Calculated properties

With rev-vdW-DF2//r2SCAN+rVV10, we obtain for MoCl5 adsorbed on a full inhibitor layer of HCOOH (bound by HCOOH + OH* → CHO2* + H2O; 4.1 per nm²), less one molecule per cell, on a-SiO₂ slab with 4.1 surface OH per nm² (1.45 nm² of surface per supercell) (remark: not checked against measurements; one patch of a glass that a learned potential made; the slab has a lower form) an energy change on adsorption of the intact molecule (negative if bound) of -0.80 eV.
With RPBE at r2SCAN's lattice, we obtain for interstitial boron in zincblende SiGe (ordered alloy, charge state -1, Cs symmetry) (remark: the defect has a further local mode, which wasn't calculated; may depend on the cell's size and k-points) an interatomic distance d_B–Si from the defect B, averaged over 3 adjacent Si atoms of 2.053 Å.
With r2SCAN+rVV10, we obtain for the ligand transfer F* + Sn(acac)2 → acac* + SnF(acac), which hands acac to a top Zr atom (originally bonded to 6 F) on β-ZrF₄(1̄11) surface (periodic surface cell, 1.80 nm² in area) (remark: not checked against measurements) a ΔE_r from isolated reactants to desorbed products of -0.63 eV, an energy change from the separated reactants to the products as adsorbed, desorption not included of -1.98 eV and an energy of the desorbed gaseous product relative to its adsorbed state of 1.35 eV.
Calculations on MoHO₂I* dissociation to MoO₂I* + H* at the (110) surface of molybdenum with optB88-vdW//rev-vdW-DF2 (remark: this method puts whole depositions too far uphill; a bond is so stretched that an adsorbate may be little more than its pieces) yield a surface reaction energy ΔE, each adsorbate in its own cell of -0.27 eV.
With DFT-LDA, we obtain for the perovskite phase of NaNbO₃ (fully relaxed, R3c, pseudocubic setting, a ≤ b ≤ c) (remark: not checked against measurements; functionals give different space groups) a mean bridging-anion bond angle between neighbouring octahedra of 155.0 deg and a maximum angular distortion of the unit cell from 90° of 0.9 deg.
Calculations on a single gas-phase pair of neutral Cr and As atoms (minimum-energy electronic state among those found) with scalar-relativistic r2SCAN yield an energy of the next electron configuration found above the lowest at 1.3 Å separation of 0.31 eV, an energy of the next electron configuration found above the lowest at 1.4 Å separation of 0.30 eV, an energy of the next electron configuration found above the lowest at 1.5 Å separation of 0.84 eV and an energy of the next electron configuration found above the lowest at 2.2 Å separation of 0.82 eV.
With HSE06 ΔSCF on r2SCAN+rVV10 geometries, we obtain for a C atom (in a molecule with no bond to the surface; bonded to H, O and 2 C) of intact adsorbed iPrOH on Si(100)-(2×1), with one OH and one H on each dimer, and every OH on the same side of the row (coverage 0.85 per nm²) a C 1s binding energy (referenced to the vacuum level of the adsorbate-free surface, calibrated to one measured line) of 291.00 eV.
Calculations on a C atom (bonded to 3 H and N; one of 6 alike) of intact adsorbed Ta(NMe2)5 on bare RuAl(110) surface (adsorbate coverage of 1.00 per nm²) with r2SCAN ΔSCF on r2SCAN+rVV10 geometries (remark: its lab check passed, but had no case like this; at best metastable, as a reacted form is lower) yield a C 1s core-level binding energy relative to E_F (calibrated against one experimental peak) of 285.51 eV.
With ωB97M-V//ωB97X-D3(BJ), we obtain for the gas-phase electron-impact dissociative ionization e + WCl₅(OH) → WCl₅⁺ + OH + 2e (remark: not checked against measurements) a thermochemical threshold at 0 K of 11.51 eV.
With DFT (PBEsol), we obtain for wurtzite AlN doped with 16.7% Gd on the cation sites ((0001) film, equibiaxial strain 0%, one SQS realization, cell contents Al₄₀Gd₈N₄₈) (remark: not checked against measurements) a stiffened longitudinal acoustic velocity along c of 8.20 km s⁻¹.
With LAK + Boltzmann transport with a constant mean free path, we obtain for Ga₆PdLa [P4/mmm, No. 123] (r2SCAN-relaxed structure) (remark: not checked against measurements) a transverse orbital magnetoresistance Δρ/ρ at Bλ = 100 T nm (averaged over three axes) of 4.2 %, a transverse orbital magnetoresistance Δρ/ρ at Bλ = 1000 T nm (averaged over three axes) of 89 %, an orbital magnetoresistance with field parallel to current (average of three axes, B times mean free path = 100 T nm) of 2.1 % and an orbital magnetoresistance with field parallel to current (average of three axes, B times mean free path = 1000 T nm) of 27 %.
With ωB97X-D3(BJ), we obtain for gaseous InMe2(OiPr)⁺ (doublet, cation of: isopropoxodimethylindium) a q_Hirshfeld(In) of 0.76 e, a Hirshfeld group charge of each methyl ligand of -0.04 e, a net Hirshfeld charge on the OiPr ligand of 0.32 e, a Hirshfeld ρ_s(In) of 0.01, a Hirshfeld spin population ρ_spin of each coordinated methyl group of 0.01 and an integrated Hirshfeld spin density on the isopropoxy group of 0.97.
Calculations on an interstitial Ga atom in borosilicate glass with a B:Si ratio of 4:15 (E_F halfway between the valence and conduction band edges) with DD-PBE0 on r2SCAN geometries (remark: not checked against measurements; the glass is a bond-switching model) yield an equilibrium charge state of 1 e.
With scalar-relativistic r2SCAN, we obtain for a single gas-phase pair of neutral Ca and Cs atoms (different orbitals for different spins, lowest state found) a number of unpaired electrons (n_α − n_β) at r = 0.25 Å of 1, a number of unpaired electrons (n_α − n_β) at r = 0.35 Å of 3, a number of unpaired electrons (n_α − n_β) at r = 0.4 Å of 1, a number of unpaired electrons (n_α − n_β) at r = 0.45 Å of 1, a number of unpaired electrons (n_α − n_β) at r = 0.5 Å of 1 and a number of unpaired electrons (n_α − n_β) at r = 0.6 Å of 1.
With r2SCAN-D4//ωB97X-D3(BJ), we obtain for gas-phase ZrF₄(CO) fragmenting into ZrF₃(CO) and atomic fluorine (remark: not checked against measurements) a BDE(0 K) of 6.20 eV.
With HSE06 + Boltzmann transport with a constant mean free path, we obtain for InNi₂Ti₂ [P4₂/mnm, No. 136] (r2SCAN-relaxed structure) (remark: the same calculation in r2SCAN missed its lab check; so anisotropic that a polycrystal's value can lie far from the mean) an apparent Hall density at T = 295 K based on the magnitude of the average R_H of 1.04 ×10²² cm⁻³ and a μ_H(295 K) per nm of mean free path of 3.68 cm²/Vs.
Calculations on the reaction O-[C2H5]* + MoO2Cl2 → O-MoOCl2(O[C2H5])* at a full inhibitor layer of iodoethane (bound by EtI + H* → C2H5* + HI; 4.5 per nm²), less one molecule per cell, on a-Al₂O₃ slab with 7.2 surface OH per nm² (1.11 nm² of surface per supercell) with optB88-vdW//r2SCAN+rVV10 (remark: not checked against measurements; one patch of a glass that a learned potential made; the slab has a lower form) yield an E_TS relative to the separated reactants of 1.33 eV, an activation barrier from the adsorbed state of 2.40 eV and a reaction energy from the separated reactants to the adsorbed products of -0.85 eV.
Calculations on an O atom (bonded to 2 Ga and 1 Zn; 3.47 Å from the defect) at an O vacancy holding one H (charge +1; as H on metal; the missing O was bonded to 2 Ga and 1 Zn; nearest metals Ga at 1.8 Å, Zn at 2.2 Å, Ga at 2.8 Å, Ga at 3.1 Å and Ga at 3.3 Å) in non-crystalline Ga-Zn oxide of metal composition Ga:Zn = 2:1 with LAK on r2SCAN geometries (remark: such values missed their lab check; a learned potential made the glass; the sign means little, as η is near 1) yield a ¹⁷O quadrupole coupling C_Q (eQV_zz/h) of 4.30 MHz.
With HSE06-D3//r2SCAN+rVV10, we obtain for PH3 adsorbed on Ge(100)-(2×1), with one OH and one H on each dimer, and every OH on the same side of the row (coverage 0.78 per nm², intact) (remark: not checked against measurements) an E_slab+ads − E_slab − E_ads,free of -0.38 eV.
Calculations on initially bare NiAl(110), after adsorbing 17.3 Br per nm² (0.92 nm² cell) with r2SCAN+rVV10 (remark: a rebuilt layer, which a real surface needn't reach; from a provisional projection) yield a mean ICOHP in the starting surface of the aluminum–nickel back bonds that remain intact, surface Al subsequently bonded to 1 added Br of -1.38 eV and a back-bond strength as mean ICOHP after modification, intact Al–Ni bonds of surface Al bonded to 1 added Br of -1.51 eV.
Calculations on atomic O adsorbed on bare Pd(111) (coverage 0.95 per nm²) with RPBE (remark: the same calculation in r2SCAN+rVV10 missed its lab check) yield an E_slab+ads − E_slab − E_ads,free of -3.95 eV and an E_ad referenced to 0.5 O₂ of -1.05 eV.
With DFT (PBEsol), we obtain for Mn at the Σ7(321)[1̄11] symmetric tilt GB in fcc Ir (number of solute atoms per unit GB area = 1.21 nm⁻²) (remark: the same calculation in r2SCAN missed its lab check; the functionals disagree on the sign) an E_seg at the most stable site (reference: most stable site in bulk Ir, negative = bound) of 0.03 eV.
With RPBE//rev-vdW-DF2, we obtain for Rh(cyclo-CCHCHCHCH)(CO)₂* → Rh(CO)₂* + cyclo-CCHCHCHCH* on Rh(211) (remark: the saddle has no imaginary mode on a rigid slab; the barrier may be too low, as DFT didn't follow the whole path) an activation energy (E_a) relative to the adsorbed reactant state of 0.80 eV.
With LAK, we obtain for NiScSi₃ [Cmmm, No. 65] (r2SCAN-optimized geometry with lattice parameters c < a < b) a ballistic conductance per unit area across the (001) plane of 0.466 ×10¹⁵ S/m², a ballistic conductance per unit area across the (100) plane of 0.486 ×10¹⁵ S/m², a ballistic conductance per unit area across the (010) plane of 0.224 ×10¹⁵ S/m², a ballistic conductance per unit area across the (110) plane of 0.478 ×10¹⁵ S/m², a ballistic conductance per unit area across the (101) plane of 0.443 ×10¹⁵ S/m² and a ballistic conductance per unit area across the (011) plane of 0.459 ×10¹⁵ S/m².